Calculated properties

Calculations on Bi on Ta's site in Ta3N5 in Cmcm (on the 4c site with 6 N neighbours at a mean 2.08 Å) with r²SCAN with HSE06 band edges (remark: such peaks were too low in GaN) yield a PL peak position for radiative hole capture by the -2 charge state of 0.90 eV. Calculations on the band of the O-H stretch of weakly hydrogen-bonded OH bonded to Ga and In (one mode per cell) at the reacting site after the step O-H* + O-Si(SiCl3)Cl2* → (O)2Si(SiCl3)Cl* + HCl (earlier: Si2Cl6 binds at O-H and loses Cl as HCl; SiCl3 = trichlorosilyl) on amorphous InGaZnO4 with 6.9 OH per nm² (1.2 nm² cell) with PBEsol (remark: not checked against measurements; one small patch, and a learned potential made the glass; another conformer than in r2SCAN+rVV10; a dipole slope is far from the other methods'; the product may have lower forms; rough, from few k-points) yield an in-plane IR intensity per cell (x + y) of 150 km/mol. Calculations on monoclinic ZrO$_2$, space group P21/c (epitaxial constraint: polar phase (011), biaxial strain 0%, orientation chosen by lowest energy for this phase) with r²SCAN (remark: not checked against measurements) yield a relative energy (polar Pca2_1 film = 0) of 49.4 meV per formula unit. Calculations on the reaction O-H* + ZrI4 → O-ZrI3* + HI (first ligand exchange) on hydroxylated monoclinic-phase HfO$_2$(-111) at 2.3 terminal plus 2.3 bridging OH per nm² (computational cell spanning 1.31 nm^2) with HSE06-D3(BJ)//r²SCAN+rVV10 (remark: other bonds change too) yield a calculated gap between the highest occupied and lowest unoccupied levels of the reacted thin slab (surface states included, any gaseous product removed) of 3.78 eV, a vacuum-aligned highest occupied eigenvalue of the slab in the final state without any gas-phase product of -7.14 eV and a slab LUMO energy relative to vacuum after the reaction step (any gaseous product removed) of -3.37 eV. With r²SCAN+rVV10, we obtain for a C atom (in C9H24HfN3; bonded to 3 H and N; C-N 1.45 Å; one of 2 alike) of reacted Hf(NEtMe)4 (split into C9H24HfN3 (on Al and N) and C3H8N (on Al)) on AlN(10-10) (clean surface) (0.59 nm⁻² coverage) (remark: other products may be lower) a C-H bond length (min) of 1.09 Å, a longest C–H bond length of 1.10 Å and a height above the topmost non-hydrogen atom of the adsorbate-free surface of 4.9 Å. Calculations on the clean Al(100) surface after uptake of 12.6 Br atoms/nm² (in-plane supercell area: 1.27 nm2) with rev-vdW-DF2//r²SCAN+rVV10 (remark: a rebuilt layer, which a real surface needn't reach; r2SCAN+rVV10 missed its lab check on level shifts) yield a vacuum level relative to the Fermi level of 5.49 eV and a work function change upon surface modification of 1.05 eV. With r²SCAN, we obtain for an O atom (bonded to 1 Ga and 2 Zn; 1.93 Å from the defect) at an O vacancy (charge +2; the missing O was bonded to 1 In and 3 Zn; nearest metals Zn at 1.9 Å, Zn at 2.4 Å, Zn at 2.4 Å, In at 2.6 Å and Zn at 3.1 Å) in a-In–Ga–Zn–O with cation ratio In:Ga:Zn = 2:1:2 (remark: such values missed their lab check; a learned potential made the glass) a nuclear quadrupole coupling constant C_Q of ¹⁷O of 4.17 MHz and an electric field gradient asymmetry parameter of 0.23. Calculations on a surface O atom (bonded to 2 Si, and to Al of the adsorbate; 0.1 Å above the adsorbate-free surface's top heavy atom) beside intact adsorbed AlCl3 on α-cristobalite SiO$_2$(101) containing 4.9 Si–H bonds per nm² (0.61 nm⁻² coverage) with r²SCAN+rVV10 yield an O-Si bond length (min) of 1.70 Å, a longest O–Si bond length of 1.71 Å and a surface–adsorbate O–Al bond length of 1.98 Å. With r²SCAN+rVV10 with HSE06 band edges, we obtain for a Zn$_{Al}$ center in ordered Ga$_{0.5}$Al$_{0.5}$Sb in P-4m2, #115 (atomically ordered alloy, growth limit most favourable to defect formation, zinc and aluminum chemical potentials of 0 and -0.37 eV, respectively, measured from the elements) (remark: not checked against measurements) an E$_{form}$ at the VBM (q = -1) of 0.54 eV and a ΔH$_f$ (E$_F$ = E$_{VBM}$ + E$_g$/2) of -0.01 eV. Calculations on the gas-phase ligand exchange ZrF4 + SiCl4 → ZrClF3 + SiCl3F with ωB97X-D3(BJ) yield a transition-state entropy at 298 K and 1 bar relative to the separated reactants, singlet path of -163.8 J/(mol K) and a ZPVE correction to ΔH‡ (singlet path, separated-reactant reference) of 3.8 kJ mol⁻¹. With HSE06, we obtain for the In$_{Ga}$-F$_{i}$ associate in hexagonal GaN (charge 0, spin 1/2, about C1 symmetry, nucleus: N with 4 Ga at 1.93 to 1.95 Å, 2.77 Å from the atom with the most spin) (remark: this charge is never the stable one) a p-orbital spin population in the atom's PAW sphere of 0.033 electrons. Calculations on Co dissolved in Ni$_3$Si (nickel silicide) in Pm-3m, #221 (chemical potentials bounded by the elemental phases or spontaneous vacancy formation, competing compounds not considered) with RPBE on r²SCAN geometries (remark: the same calculation in r2SCAN missed its lab check; this route is in doubt) yield an activation energy for Ni-vacancy-mediated diffusion at equilibrium under Ni-rich conditions, referenced to the most stable site of 2.40 eV and an equilibrium E$_a$ for Ni-vacancy-assisted diffusion from the ground-state site, Si-rich of 1.83 eV.